r2SCAN+rVV10 predicts that a bilayer of α-In2Se3-type In2Te3 (fourfold side down) in AbBcA CbBaC stacking (stacking notation starts at the bottom, capitals mark anions) (remark: rough, as the gap is nearly or fully closed; a layer's own planes slip at some shifts, so it may keep its form only by symmetry) has an interlayer spacing between the facing atomic planes of 3.303 Å, an interlayer shear mode of rigid layers of 10.9 cm-1 and an interlayer breathing mode of rigid layers of 17.7 cm-1.

LDA gives a parallel bilayer of MgBr2 on SnSe2 in AbC AbC stacking (sites lettered from the bottom, anions in capitals, strained to a common lattice) (remark: not checked against measurements) an interlayer spacing between the facing atomic planes of 3.083 Å, an electrostatic potential step (vacuum above minus below) of 176.8 mV, an interlayer shear mode of rigid layers of 15.2 cm-1 and an interlayer breathing mode of rigid layers of 29.3 cm-1.